First-principles data

| Formula | Space group | Theory | Superconducting temperature by anisotropic Eliashberg theory in r2SCAN, with any correction for spin-orbit coupling [K] |
|---|---|---|---|
| Sc3Ti5N8 | R-3m | anisotropic Eliashberg theory in r2SCAN | 4.4 |
| Mg8In | I4/mmm | anisotropic Eliashberg theory in r2SCAN | 0.0 |